Computed values

Task: estimate the r²SCAN+rVV10 result for Ba2YAlS5 (Cmc21).
Answer: energy above the hull (EAH) 24 meV/atom, cohesive energy (E_coh) 5.29 eV per atom and crystallographic density Dx 3.91 g cm⁻³

Task: estimate the r2SCAN result for Heusler Ni2MnIn.
Answer: Im ε_inter at ħω = 3 eV 10 and Im ε_inter at ħω = 5 eV 5.8

Task: estimate the r2SCAN result for BeCr2S4 (Fd-3m, No. 227).
Answer: CBM effective mass 0.91 mₑ

Q: What does HSE06 give for RbVSbI6 (P312)?
A: The calculated Eg is 2.7 eV.

Task: estimate the r2SCAN result for TiNbVSn (F-43m, No. 216).
Answer: ε′(633 nm) 13 and Im(ε) at 633 nm 20

Q: What does r2SCAN give for TiPt2Zn2Ga (Pmc21)?
A: The average interband ε₂ between 800 and 2500 nm is 40.

Q: What does r²SCAN+U give for TlAgPuBr6 (P-31c, No. 163)?
A: The formation energy is -1.2 eV per atom.

Task: estimate the r2SCAN result for YNi4P2 (P42/mnm, No. 136) (remark: metallic, and in good metals electrons carry most of the heat).
Answer: electronic thermal conductivity from the Wiedemann–Franz law at room temperature 15 W/(m K), Pugh's ductility index (B/G) 2.15, longitudinal sound velocity vL 6.41 km/s, shear-wave speed cs 3.44 km/s, average sound velocity 3.84 km/s, Debye temp. 489 K and theoretical minimum κL 1.4 W/(m K)

Task: estimate the r2SCAN result for Ba2MgZn4In3 (P-4m2, No. 115).
Answer: formation energy -0.3 eV per atom

Q: What does r2SCAN give for Bi2ScO6 (P321, No. 150)?
A: The average volume per atom is 13 Å³/atom.

Task: estimate the r²SCAN+rVV10 result for K5NaBr6 (C2/m, No. 12).
Answer: energy above the hull (EAH) 11 meV/atom, cohesive energy (E_coh) 3.16 eV per atom and crystallographic density Dx 2.89 g cm⁻³

Task: estimate the r²SCAN+rVV10 result for Ca2AgSb (Fm-3m, No. 225).
Answer: Pugh's ductility index (B/G) 1.53, longitudinal sound velocity vL 4.15 km/s, shear-wave speed cs 2.45 km/s, average sound velocity 2.72 km/s, Debye temp. 273 K and theoretical minimum κL 0.57 W/(m K)

Task: estimate the r²SCAN+rVV10 result for Bi2PoSe2 (R3m, No. 160).
Answer: VB1–VB2 splitting 0.48 eV

Q: What does r²SCAN+rVV10 give for Tl3LaTm2Se6 (C2/m, No. 12)?
A: The CBM effective mass is 0.79 mₑ.

Q: What does r2SCAN give for YTi2Fe9 (R-3m, No. 166)?
A: The B0 is 141 GPa.

Task: estimate the r2SCAN result for ScNi2Pd (P4/mmm, No. 123).
Answer: main component Vzz of the EFG tensor at Sc 0.26 ×10²¹ V/m², EFG asymmetry parameter η at the Sc site 0.00, magnitude of the Sc quadrupole coupling constant 1.39 MHz, position of the highest-frequency peak in the scandium NQR spectrum 0.297 MHz, main component Vzz of the EFG tensor at Ni -1.29 ×10²¹ V/m² and EFG asymmetry parameter η at the Ni site 0.99